r²SCAN run on Ca3NCl3 (P21/m) finished: volume = 22.4 Å³ per atom
r2SCAN+rVV10 run on LuFeBr (P-3m1) finished: volume = 22.4 Å³ per atom
r2SCAN+rVV10 run on tetragonal Ca8Bi5S (No. 82) finished: volume = 30.3 Å³ per atom
r²SCAN run on monoclinic HgTi(AsO4)2 (No. 12) finished: volume = 14.4 Å³ per atom
r2SCAN+U run on rhombohedral RbCrF6 (No. 148) finished: volume = 14.9 Å³ per atom
r²SCAN run on tetragonal Zr5Zn4Al (No. 123) finished: volume = 18.6 Å³ per atom
r2SCAN+rVV10 run on tetragonal Rb4Cu3Br10 (No. 139) finished: volume = 28.3 Å³ per atom
r²SCAN run on trigonal Ca6N3HCl2 (No. 164) finished: volume = 17.9 Å³ per atom